Calculations on Al5As3Sb2 (space group R3m) with PET-MAD-S 1.6+D3(BJ) (machine-learned potential) yield a K_0 of 62 GPa.
With r2SCAN, we obtain for Mg6Zn2N (magnesium zinc nitride) (space group Fm-3m) a V/N of 17.4 Å³ per atom.
Calculations on SnCd2SiAs4 (space group I-42m) with HSE12s yield a second-order elastic constant C44 of 39.31 GPa, an isotropic Poisson ratio (VRH) of 0.287, a longitudinal sound velocity v_l (polycrystalline) of 4.397 km s⁻¹, an isotropic aggregate V_S of 2.402 km s⁻¹ and a Debye temperature from elastic wave velocities of 269.2 K.
Calculations on LiSrP (space group P4/nmm) with WC yield a theoretical lowest direct band-gap energy E_dir of 0.809 eV.
Calculations on CaAuO2 (calcium gold oxide) (space group C2/m) with PBEsol yield an isotropic aggregate V_S of 2.207 km s⁻¹ and a Debye temperature from elastic wave velocities of 307.2 K.
With LDA, we obtain for intermetallic TiRh7 (space group Fm-3m) (+3% (001) biaxial strain, out-of-plane dimension fixed) a D(E) averaged from about 0.2 eV below to about 0.2 eV above E_F of 0.933 states/eV per atom, an E_strain of 45.94 meV atom⁻¹ and a half-trace of the in-plane stress tensor (compression negative) of 17.19 GPa.
Calculations on In2Se2BrI (space group Cm) with r2SCAN+D3(BJ) yield a conduction-band effective mass of 0.21 m_e.
With r2SCAN, we obtain for ScGaAl2N4 (scandium gallium aluminum nitride) (space group P3m1) a cell length a of 3.215 Å, a c lattice constant of 10.38 Å, a density of 4.013 g/cm^3, a nearest-neighbor distance averaged over all atoms of 1.930 Å, a minimum first-shell distance around Al of 1.896 Å and a maximum distance from Al to its first-shell neighbors of 1.940 Å.
Calculations on intermetallic ScZnGaAl (space group Pmmm) with LDA yield a V/N of 15.7 Å³ per atom.
With PBEsol, we obtain for Hf2C (hafnium carbide) (space group P-31m) (in the Nb2C lattice) (remark: without LO-TO splitting) a highest optical phonon frequency at Γ of 690 1/cm.
With PBEsol, we obtain for ScNbO4 (scandium niobium oxide) (space group P2_1/c) a K_0 of 200 GPa.
Calculations on SnSr3Li4SiN6 (space group Cm) with r2SCAN+rVV10 yield a conduction-band effective mass of 0.36 m_e.